DFT results

[Pd(C3H4N2)(H2O)3]²⁺ dissolved in water, square planar, singlet, ligand bound by 1 ring N, protonated at ring N; ligand, in any protonation state: pyrazole
functional: B3LYP-D4/C-PCM with 12 explicit outer waters
average distance from palladium to the nitrogen donor in the ligand's ring: 1.998 Å
mean bond length ⟨Pd–Ow⟩: 2.047 Å
no. of H-bonds donated to outer H₂O: 6
total number of HBs accepted from the outer solvating waters: 1